BiTl5S4 (space group C2/m) was studied in r2SCAN shifted to the HSE06 gap + spin-orbit coupling, where its 589 nm index of refraction with vibration direction approximately normal to (100) equals 4.24, its index of refraction along b at a wavelength of 589 nm equals 4.57 and its RI at 589 nm (7° from the c axis) equals 4.62.

Within r2SCAN+rVV10, C7H6N6O6 (space group P-1) is found to have a slope of Eg versus pressure of -56.1 meV/GPa, a calculated band-gap deformation potential dE_g/d ln V of 1.03 eV, a calculated direct-gap volume deformation potential aV of 0.89 eV and a bulk modulus B of 18.4 GPa.

Within r2SCAN, Bi2GaZr6 (space group P-62m) is found to have a density of states at the Fermi energy of 0.33 per eV per atom.

PtIr2Mg3Y2La (space group Amm2) was studied in r2SCAN, where its ΔEf equals -0.79 eV per atom.

Within r2SCAN, Nb2Fe3Ge (space group P63/mmc) is found to have a ΔEf of -0.24 eV per atom.

Within HSE06, Ca2MnH6 (space group Fm-3m) is found to have a calculated electronic band gap of 2.14 eV.

C13H20O5 (space group P21) was studied in HSE06, where its calculated electronic band gap equals 6.40 eV.

Within r2SCAN+U, CrFeMgO4 (space group Imma) is found to have a μ_0M_s of 0.31 T.

Within r2SCAN, BaF3 (space group P21/m) is found to have a spacing between the uppermost valence band and the next one of like spin of 0.00 eV and an absolute energy difference between the majority- and minority-spin VBMs of 0.10 eV.

Within r2SCAN+U, RuCr2Sr6O12 (space group P-1) is found to have a Bader partial charge averaged over Sr sites of 1.59 e, a Bader partial charge averaged over Cr sites of 1.98 e, a Bader partial charge averaged over Ru sites of 2.06 e and a Bader partial charge averaged over O sites of -1.30 e.

Rb3Cm(PO4)2 (space group P-3m1) was studied in r2SCAN, where its number of 4p electrons per rubidium atom in filled states equals 6.0, its occupied Rb 4p band centre relative to the VBM equals -9.59 eV, its Cm 6d electron count per atom (filled states) equals 1.2, its centre of the filled Cm 6d band with respect to the valence band maximum equals -4.22 eV, its Cm 5f electron count per atom (filled states) equals 7.1 and its centre of the filled Cm 5f band with respect to the valence band maximum equals -0.76 eV.

AgRu3La6 (space group P21/m) was studied in r2SCAN, where its La-5d N(EF) per eV per La atom equals 0.69, its La-4f N(EF) per eV per La atom equals 0.054, its Ru-4d N(EF) per eV per Ru atom equals 0.22 and its Ag-4d N(EF) per eV per Ag atom equals 0.030.

AcTl2KBr6 (space group P21/c) was studied in r2SCAN+rVV10, where its number of 3p electrons per potassium atom in filled states equals 6.0, its occupied K 3p band centre relative to the VBM equals -12.11 eV, its number of 6s electrons per thallium atom in filled states equals 1.9, its occupied Tl 6s band centre relative to the VBM equals -3.29 eV, its number of 6p electrons per thallium atom in filled states equals 0.8 and its number of 6d electrons per actinium atom in filled states equals 1.6.

Within r2SCAN, In3ZnNb12 (space group Pmmm) is found to have a spectral reflectance R(λ) at 450 nm of 57 %, a spectral reflectance R(λ) at 550 nm of 58 %, a spectral reflectance R(λ) at 633 nm of 62 % and a spectral reflectance R(λ) at 650 nm of 63 %.

RuCrVNb (space group P4mm) was studied in r2SCAN, where its bare intraband plasma frequency ħω_p equals 4.22 eV, its lowest bare plasma energy over all polarisations equals 3.69 eV, its lowest plasmon excitation energy equals 10.87 eV, its solar absorptance αs (opaque) equals 38 %, its visible light transmission (VLT) through a 10 nm film equals 12 % and its spectral width of the hyperbolic regime equals 0.00 eV.

Within r2SCAN, PtCa2Si3 (space group Fmmm) (remark: metallic, and in good metals electrons carry most of the heat) is found to have a bulk/shear modulus ratio of 1.60, a longitudinal sound velocity vL of 5.57 km s⁻¹, a sound velocity vT (shear mode) of 3.25 km s⁻¹, an average sound speed v_avg of 3.61 km s⁻¹, a characteristic Debye temperature Θ of 391 K and a glass limit of κ_lat of 0.89 W/(m K).

Rh2Ca3As3 (space group Cmcm) was studied in r2SCAN, where its L* value equals 71, its CIE 1976 a* coordinate equals 0.00, its CIELAB yellow-blue coordinate b* equals 13 and its CIELAB chroma C* equals 13.

Sr2Rh2Al3 (space group C2/m) was studied in r2SCAN, where its density of states at the Fermi energy equals 0.41 per eV per atom.

PdLuNaO3 (space group C2/m) was studied in r2SCAN, where its ΔEf equals -2.15 eV per atom.

Cr(OH)3 (space group R-3) was studied in r2SCAN+U, where its effective hole mass parallel to the ab plane equals 8.7 m_0 and its hole eff. mass (c direction) equals 7.5 m_0.

full-Heusler SnNbNi2 was studied in r2SCAN, where its density of states at the Fermi energy equals 0.51 per eV per atom.

Rh2SrSb2 (space group P4/nmm) was studied in r2SCAN, where its average Bader volume per Sr atom equals 18.6 Å3, its average Bader volume per Rh atom equals 22.1 Å3 and its average Bader volume per Sb atom equals 23.9 Å3.

Within r2SCAN+rVV10, NbSrCsSe4 (space group P21/m) is found to have a volume per atom of 34.0 Å³ per atom.

TiZr6As2 (space group P-62m) was studied in r2SCAN, where its L* value equals 81, its CIE 1976 a* coordinate equals -2, its CIELAB yellow-blue coordinate b* equals 12 and its CIELAB chroma C* equals 12.